First-principles data

formula  symmetry  functional  remark  formation energy [eV/atom]
C₄₈H₂₀Cl₄  P-1, triclinic  HSE06+D3(BJ)  doubtful: it includes the strain energy of another functional's geometry  0.02